Computed values

1. Ag2CdSnTe4 in I-4, No. 82, temperature: 600, bands: hse06, carriers: electrons, doping: 19: r2SCAN's bands fitted to HSE06's (with spin-orbit coupling) Eg of the adopted band structure in HSE06 with spin-orbit interaction 0.54 eV
2. PdS2 in P21/c, No. 14, temperature: 600, bands: hse06, carriers: electrons, doping: 19: r2SCAN's bands fitted to HSE06's (with spin-orbit coupling) Eg of the adopted band structure in HSE06 with spin-orbit interaction 1.49 eV
3. ZnInGaSnO6 in R3, No. 146, temperature: 300, bands: hse06, carriers: electrons, doping: 19: r2SCAN's bands fitted to HSE06's (with spin-orbit coupling) Eg of the adopted band structure in HSE06 with spin-orbit interaction 3.29 eV
4. Fe2TiSi in Fm-3m, No. 225, temperature: 900, bands: hse06, carriers: holes, doping: 19: r2SCAN's bands fitted to HSE06's (with spin-orbit coupling) Eg of the adopted band structure in HSE06 with spin-orbit interaction 1.93 eV
5. HgZn2S3 in Fdd2, No. 43: r2SCAN's bands fitted to HSE06's (with spin-orbit coupling) Eg of the adopted band structure in HSE06 with spin-orbit interaction 2.09 eV
6. AgCuZnSiTe4 in I-4, No. 82, temperature: 900, bands: hse06, carriers: holes, doping: 19: r2SCAN's bands fitted to HSE06's (with spin-orbit coupling) Eg of the adopted band structure in HSE06 with spin-orbit interaction 1.47 eV
7. TaCu3Po4 in P-43m, No. 215, temperature: 900, bands: hse06, carriers: electrons, doping: 19: r2SCAN's bands fitted to HSE06's (with spin-orbit coupling) Eg of the adopted band structure in HSE06 with spin-orbit interaction 1.08 eV
8. Cs4TiSiAs4 in I222, No. 23, temperature: 900, bands: hse06, carriers: holes, doping: 19: r2SCAN's bands fitted to HSE06's (with spin-orbit coupling) Eg of the adopted band structure in HSE06 with spin-orbit interaction 1.27 eV
9. β-Be3N2, temperature: 300, bands: hse06, carriers: electrons, doping: 19: r2SCAN's bands fitted to HSE06's (with spin-orbit coupling) Eg of the adopted band structure in HSE06 with spin-orbit interaction 4.64 eV
10. beta-FeP4: r2SCAN's bands fitted to HSE06's (with spin-orbit coupling) Eg of the adopted band structure in HSE06 with spin-orbit interaction 1.72 eV
11. Ag2PdO3 in Cm, temperature: 900, bands: hse06, carriers: electrons, doping: 19: r2SCAN's bands fitted to HSE06's (with spin-orbit coupling) Eg of the adopted band structure in HSE06 with spin-orbit interaction 1.39 eV
12. stannite Cu2HgGeS4 in I-42m: r2SCAN's bands fitted to HSE06's (with spin-orbit coupling) Eg of the adopted band structure in HSE06 with spin-orbit interaction 1.09 eV
13. Ag2ZnSiTe4 in Pc, No. 7, temperature: 600, bands: hse06, carriers: electrons, doping: 19: r2SCAN's bands fitted to HSE06's (with spin-orbit coupling) Eg of the adopted band structure in HSE06 with spin-orbit interaction 1.43 eV
14. LaOSe in Cmce, No. 64, temperature: 900, bands: hse06, carriers: electrons, doping: 19: r2SCAN's bands fitted to HSE06's (with spin-orbit coupling) Eg of the adopted band structure in HSE06 with spin-orbit interaction 1.38 eV
15. Cs2NaPt3IrTe6 in R-3m, No. 166, temperature: 300, bands: hse06, carriers: holes, doping: 19: r2SCAN's bands fitted to HSE06's (with spin-orbit coupling) Eg of the adopted band structure in HSE06 with spin-orbit interaction 1.43 eV
16. AgAlGeTe4 in I-4, temperature: 600, bands: hse06, carriers: holes, doping: 19: r2SCAN's bands fitted to HSE06's (with spin-orbit coupling) Eg of the adopted band structure in HSE06 with spin-orbit interaction 0.71 eV